Simulation summary

[r2SCAN+rVV10] isolated slab with 8 metal-atom layers built from bulk ferroelectric Pca21 ZrO₂ in the (101) orientation, polar c axis, 3 O adsorbed as peroxide per 37 Å² cell on each surface (remark: not checked against measurements): change from the bulk in the spacing between cation layers 1 and 2 (counted from the polarization's positive face) = -8.1 %, change from the bulk in the spacing between cation layers 2 and 3 (counted from the polarization's positive face) = 12.5 %, change from the bulk in the spacing between cation layers 3 and 4 (counted from the polarization's positive face) = 4.0 %, change from the bulk in the spacing between cation layers 4 and 5 (counted from the polarization's positive face) = -1.8 %, change from the bulk in the spacing between cation layers 5 and 6 (counted from the polarization's positive face) = 5.5 %, change from the bulk in the spacing between cation layers 6 and 7 (counted from the polarization's positive face) = -0.7 %